Computed values

rev-vdW-DF2 run on surface-bound Ni(CH3CH(CH3)NC(CH3)NC(CH3)CH3) on Ni2Al3 (10-11), Al-terminated finished: nearest surface Al distance from adsorbate Ni = 2.33 angstrom, nearest surface Al distance from adsorbate C = 2.09 angstrom, nearest surface Al distance from adsorbate N = 1.96 angstrom, maximum C-C bond length within the adsorbate = 1.53 angstrom, longest C–N bond in the adsorbed species = 1.50 angstrom, adsorbate Ni–N bond length = 1.90 angstrom
r²SCAN+rVV10 on r²SCAN geometries run on Mg interstitial in a-Na2Si2O5, net charge 0, mean of per-cell minimum-energy sites (remark: not checked against measurements; a learned potential made the glass) finished: E_sol (ref. bulk Mg) = -0.32 eV, solution energy relative to an isolated Mg atom = -2.14 eV
DD-PBE0 on HSE06 geometries run on monoclinic ZrO2 (P21/c), N on O's site next to Ti on Zr's site, charge 0, spin 1/2, on the O site with 3 Zr at a mean 2.09 Å, about C1 symmetry, nucleus: O with 3 Zr at 2.03 to 2.18 Å, 2.82 Å from the atom with the most spin (remark: this charge is never the stable one; the sign means little, as η is near 1) finished: ¹⁷O NQCC = -0.78 MHz
optB88-vdW on rev-vdW-DF2 geometries run on Ge(111), with one H on each top Ge atom, ordered monolayer of the alkene C12H7F17 (Ge-H* + R-CH=CH2 → Ge-CH2CH2R*, R = 1H,1H,2H,2H-perfluorodecyl), 2.89 molecules per nm², 2 per cell (remark: not checked against measurements) finished: per-molecule reaction energy ΔE_r (from the uncoated surface and gaseous reactant, ΔE_r < 0 favorable) = -2.46 eV
r²SCAN run on a-GaZnO (Ga:Zn = 1:5), O atom (bonded to 1 Ga and 3 Zn; 3.15 Å from the defect) at interstitial H (charge +1; as a hydroxyl; nearest metals Zn at 2.3 Å, Zn at 2.4 Å, Zn at 2.4 Å, Ga at 2.6 Å and Zn at 3.1 Å) (remark: such values missed their lab check; a learned potential made the glass; includes a lasting rearrangement of the glass) finished: NQCC C_Q for ¹⁷O = 3.64 MHz, electric-field-gradient (EFG) asymmetry η = 0.71
r²SCAN run on amorphous In-Zn oxide (In:Zn = 1:5), Zn atom (bonded to 4 O; 3.64 Å from the defect) at an O vacancy (charge 0; the missing O was bonded to 4 Zn; nearest metals Zn at 1.6 Å, Zn at 1.7 Å, Zn at 1.8 Å, Zn at 2.5 Å and In at 3.0 Å) (remark: not checked against measurements; a learned potential made the glass; it may ionize in a larger cell; with the core hole its sign may differ) finished: ΔE_B(Zn 1s, initial state) with respect to the pristine-film Zn average = 0.20 eV, Zn 1s binding energy shift without final-state effects, relative to the same atom in the absence of the defect = -0.01 eV
r²SCAN run on GaSb (F-43m) with C replacing 3.12% of the Sb atoms (5.5×10²⁰ cm⁻³), ordered neutral dopants, r2SCAN+rVV10 lattice parameters of the pristine host, spin-orbit coupling neglected (remark: not checked against measurements) finished: Fermi velocity relative to that of the undoped band, corrected for supercell zone folding = 0.97, spectral weight of the unfolded band at the Fermi surface = 91 %, C character of the band at the Fermi surface = 0.7 %, band weight on replaced host atom (undoped, at FS) = 2.4 %
RPBE on r²SCAN geometries run on MoN (molybdenum mononitride) (Pnma, orthorhombic), vacancy-mediated migration of iridium, on the Mo site, paired with a V_Mo, axes b < c < a, rich limits from the pure elements or spontaneous vacancy formation, competing phases ignored (remark: the same calculation in r2SCAN missed its lab check; the perfect host can distort, which makes this less sure; diffusion in real samples may be far faster) finished: Mo-rich activation energy for diffusion via equilibrium vacancies = 2.70 eV, N-rich activation energy for diffusion via equilibrium vacancies = 2.26 eV
HSE06 on r²SCAN+rVV10 geometries run on wurtzite AlN alloyed with Li and V at 12.5% and 12.5% of the cation sites, respectively, 0 GPa, one Al36Li6V6N48 quasirandom supercell, lowest of the unconstrained ferroelectric switching paths found, 48 formula units (remark: a structure wasn't relaxed in its final electronic state; a structure has almost no gap, so the k-mesh may be too coarse) finished: calculated VBM–CBM gap (at the transition state) = 0.9 eV
binary-encounter-Bethe (BEB) theory on G0W0 levels//ωB97X-D3(BJ) run on gaseous Ni(iPr-amd), name: (N,N'-diisopropylacetamidinato)nickel (remark: not checked against measurements) finished: total electron-impact ionization cross section Q_ion(50 eV) = 30.8 Å², total electron-impact ionization cross section Q_ion(70 eV) = 32.8 Å², total electron-impact ionization cross section Q_ion(100 eV) = 32.4 Å², total electron-impact ionization cross section Q_ion(200 eV) = 26.6 Å², total electron-impact ionization cross section Q_ion(500 eV) = 16.2 Å², total electron-impact ionization cross section Q_ion(1000 eV) = 10.1 Å²
r²SCAN+rVV10 run on freestanding anatase (I41/amd) TiO2 (101) slab with 6 cation layers, bare 2×1 supercell of 39 Å² with 1 Y substituting for Ti and 1 interstitial H, dopants in the surface cation layer (remark: not checked against measurements) finished: solution energy (taking up bixbyite Y2O3 and H2O and giving off rutile TiO2) = -0.175 eV per Y, doping-induced shift of the dopant-side vacuum level relative to the far-side vacuum level = -1.49 eV
r²SCAN + one-dimensional multiphonon theory with HSE06 coupling run on hexagonal lanthanum sesquioxide (P-3m1, trigonal), scandium-on-lanthanum substitution (Sc_La), total magnetic moment 1 μB for q = +1 and 0 μB for q = 0 (remark: one charge would lose its carrier to a band; the host also self-traps holes; from an extrapolated curve; such values missed their lab check badly, and real capture can be far faster) finished: hole capture cross-section σ_p at 300 K via direct multiphonon emission, defect charge q = 0 before capture = 6.9e-18 cm²
ωB97X-D3(BJ) run on transition state of the gas-phase protolysis RuCp2 + CH3C(O)OH → Ru(CH3C(O)O)Cp + CpH, on the singlet potential energy surface finished: imaginary-mode wavenumber (magnitude) = 361 1/cm, net charge of the first reactant fragment from Hirshfeld population analysis = 0.54 e
RPBE on r²SCAN geometries run on NiSi2 (Fm-3m), Cr migration by the vacancy mechanism, on Ni's site, paired with a vacancy of Ni (remark: not checked against measurements) finished: vacancy–solute binding energy, positive for attraction = 0.07 eV
DD-PBE0 run on Cl_O defect in a-In-Ga-Zn-O with a cation ratio of In:Ga:Zn = 4:2:3 (remark: a learned potential made the glass; not checked against measurements; some of the neutral vacancies are shallow in r2SCAN, and may ionise in a larger cell) finished: standard deviation over sites of the Fermi level, counted upwards from the conduction band minimum, at which the ion takes two electrons and parts into a neutral O vacancy and a distant ion (charge +1) = 0.16 eV
LAK on r²SCAN geometries run on heavily sulfur-doped 3C-SiC (F-43m, doping concentration 1.5×10²¹ cm⁻³, 3.12% Si-site substitution), neutral dopant in a 3m configuration, repeated periodically, cell clamped at the dopant-free r2SCAN lattice, SO coupling ignored (remark: not checked against measurements) finished: energy shift upon doping of the lowest component of the split valence band maximum = -0.067 eV, lowest-sublevel spectral weight of the split valence band edge E_v = 64 %, doping shift ΔE_v of the second-lowest-energy component of the split VB edge = 0.155 eV, SW of the 2nd-lowest VBM sublevel = 27 %
harmonic transition-state theory on rev-vdW-DF2 run on Ru(CO)4* → Ru(CO)3* + CO* on Ru(0001) with 3.9 CO/nm² preadsorbed, slab cell with a surface area of 1.02 nm² (remark: this method missed its lab check on clean surfaces' barriers; the barrier may be far too high, as the top wasn't joined to the reactant; no saddle, as the path falls straight to the products; may be too fast, as any rise to the separated fragments isn't counted) finished: common logarithm of the reaction probability per surface collision from the gas phase at 300 °C, layer blocking not included = 0.0
HSE run on β-trisilicon tetranitride (P63/m, hexagonal), oxygen–vacancy complex (O_N–V_N), 3-fold Si-coordinated N site (mean distance 1.73 Å) and 3-fold Si-coordinated N site (mean distance 1.74 Å), total magnetic moment 0 μB for q = 0 and 1 μB for q = -1, metastable configuration for q = -1 finished: configuration coordinate displacement ΔQ for the 0/-1 transition = 1.93 amu^½ Å, largest atomic displacement between the 0 and -1 charge states = 0.20 angstrom
PBEsol on HSE06 geometries run on theta-aluminum(III) oxide, magnesium–hydrogen complex (Mg_Al–H_i), charge +1, spin 1/2, on the Al site with 6 O at a mean 1.93 Å, about C1 symmetry, nucleus: O with 3 Al at 1.76 to 1.90 Å, 2.94 Å from the atom with the most spin (remark: HSE06, which gave the structure, may spread the hole too far) finished: ¹⁷O isotropic hyperfine coupling constant = -5.46 MHz, axial component of the ¹⁷O hyperfine tensor, (A∥ − A_iso)/2 = -10.4 MHz, ¹⁷O NQCC = 1.69 MHz, Voronoi spin population of the atom = 0.066 electrons
r²SCAN run on bixbyite diindium trioxide, magnesium–zirconium complex (Mg_In–Zr_In), charge-state-specific ground-state geometry (remark: not checked against measurements) finished: lowest principal value of the force dipole tensor at defect charge q = 0 (positive when it dilates the crystal) = -6.5 eV, median of the three elastic dipole tensor eigenvalues for the defect with charge 0 (positive when the crystal tends to expand) = -5.8 eV, maximum eigenvalue of the elastic dipole tensor P_ij for q = 0 (positive = expansive) = -5.2 eV
RPBE//rev-vdW-DF2 run on O*-assisted transformation of Ir(acac)3* into Ir(CH3C(O)CHC(CH2)O)(acac)2* and OH* on Ir(100), acac: acetylacetonate (remark: this method puts whole depositions too far uphill) finished: ΔE_r (each adsorbed species calculated separately) = -0.31 eV
RPBE//r²SCAN+rVV10 run on N-adsorbed Al(100) (θ = 3.1 N/nm², initially adsorbate-free surface), reaction 1/2 N2(g) → N(surface), 1.27 nm² slab cell (remark: r2SCAN+rVV10 missed its lab check; a rebuilt layer, which a real surface needn't reach) finished: average reaction energy from zero to this coverage = -1.07 eV, avg. reaction energy, initial coverage 0.8 nm⁻², final coverage as stated = -1.27 eV
r²SCAN run on a-InZnO (In:Zn = 2:1), In atom (with a share of the trapped electrons; neighbours O at 2.11, 2.17, 2.20, 2.27 and 2.34 Å; nearest metal In at 2.87 Å; 2.09 Å from the defect) at an O vacancy (charge 0; the missing O was bonded to 3 In; nearest metals In at 1.7 Å, In at 2.1 Å, In at 3.4 Å, In at 3.6 Å and In at 3.8 Å) (remark: such values missed their lab check, which had only other elements; a learned potential made the glass; it may ionize in a larger cell) finished: ¹¹⁵In NQCC (C_Q) = 150 MHz, electric-field-gradient (EFG) asymmetry η = 0.20
HSE06 on r²SCAN geometries run on a-GaZnO (Ga:Zn = 2:1), O atom (of a hydroxyl; neighbours Ga at 1.90 Å (which has 4 O), Zn at 1.98 Å (4 O), Zn at 2.46 Å (3 O); H at 0.987 Å; 0.99 Å from the defect) at interstitial H (charge -1; as a hydroxyl; nearest metals Ga at 2.4 Å, Zn at 2.5 Å, Zn at 2.6 Å, Zn at 2.6 Å and Ga at 2.7 Å) (remark: such values missed their lab check; a learned potential made the glass; metals trap two of the electrons; includes a lasting rearrangement of the glass) finished: NQCC C_Q for ¹⁷O = -5.48 MHz, electric-field-gradient (EFG) asymmetry η = 0.71
r²SCAN run on HfZrO4 (hafnium zirconate) (Pc, monoclinic), magnesium–titanium complex (Mg_Hf–Ti_Hf), polar orthorhombic phase, Hf and Zr in alternate (001) planes, charge 0, atom: Mg with 7 O at 2.00 to 2.56 Å, part of the defect finished: QTAIM atomic charge of Mg in the ground state = 1.70 e
ωB97M-V/SMD//B3LYP-D4 run on second transition state in the aqueous oxidation of the Si-H bond of Si(SiH3)(SnH3)(OH)-H (a cluster model of SiGeSn) by peracetic acid, 3 further explicit waters, etchant at 1 mol/L, multistep oxidation; at this point: 2 H transfers finished: Wiberg index of the scissile Si–H bond to the leaving group = 0.87, IAO charge on the central Si atom = 0.67 e, intrinsic atomic orbital (IAO) charge of the departing hydrogen = -0.17 e
r²SCAN run on beta-gallium sesquioxide, interstitial aluminum (Al_i), charge state +3 finished: on-site force constant of Al along the softest direction = 18.6 eV/Å², on-site IFC of Al (intermediate axis) = 22.0 eV/Å², largest eigenvalue of the on-site force-constant matrix of Al = 24.7 eV/Å²
DFT-LDA run on polar orthorhombic (Pca21) ZrO2 with Sc on 6.25% of the cation sites, compensating vacancies on 1.56% of the O sites and uncompensated vacancies on 3.12% of the O sites, stress-free, one quasi-random Zr30Sc2O61 cell, uniform polarization reversal through the tetragonal structure (remark: not checked against measurements) finished: ΔE between final and initial polarization states, E_final − E_initial, with dopants kept on their original sites = 9.5 meV per formula unit, switched charge density along c divided by two (P_s) = 52.0 μC cm⁻²
optB86b-vdW on r²SCAN geometries run on Zr (P63/mmc), Mn on Zr's site (remark: not checked against measurements) finished: solution energy of Mn relative to bulk Mn = 0.70 eV
HSE run on O interstitial near the amorphous La2O3/amorphous SiO2 interface, host: amorphous La2O3, depth from interface 1: 4.4 Å, coordination at charge +2: 2 La + 1 Si, at charge -2: 2 La + 1 Si (remark: one site in one model; a metastable level; includes a wider rearrangement of the stack; the defect moves or rebonds away from this site; not converged with the cell's size; its depth differs with its charge; this method missed its lab check; includes rebonding) finished: vertical trap level E_T − E_V(a-La2O3) for charge +1 → 0 = 2.79 eV, reorganisation energy released in charge state 0 after vertical charge transition from +1 = 2.07 eV, configuration coordinate displacement ΔQ for the +1/0 transition = 25.1 amu^½ Å
HISS run on near-interface N_O in an a-HfO2/a-InGaZn4O7 stack, mixed Ga/Zn coordination (1 Ga, 2 Zn), 4.0 Å inside a-InGaZn4O7 from interface 2 (remark: one site in one model; a metastable level in HSE06; the glass itself may hold the carrier; includes a wider rearrangement of the stack; not converged with the cell's size; the same calculation in HSE06 missed its lab check) finished: +4/+3 CTL referenced to the VBM of amorphous InGaZn4O7 = 2.67 eV
r²SCAN+rVV10 on r²SCAN geometries run on an extra Mo atom in amorphous Sc2O3, mean over cells' lowest sites (remark: not checked against measurements; a learned potential made the glass) finished: charge-state transition level (+5/+6) referenced to the VBM = 1.14 eV, charge-state transition level (+4/+5) referenced to the VBM = 1.74 eV, charge-state transition level (+3/+4) referenced to the VBM = 2.53 eV, charge-state transition level (0/+3) referenced to the VBM = 3.62 eV